Within r2SCAN+U+rVV10, NaCuNpBr6 (P-31c) is found to have a mean Bader basin volume (Na) of 9.6 Å³, a mean Bader basin volume (Cu) of 13.3 Å³, a mean Bader basin volume (Np) of 19.5 Å³ and a mean Bader basin volume (Br) of 36.6 Å³.
Within r2SCAN meta-GGA, V3Fe2Al2 (R-3m) is found to have a mean Bader basin volume (V) of 12.0 Å³, a mean Bader basin volume (Fe) of 17.7 Å³ and a mean Bader basin volume (Al) of 9.2 Å³.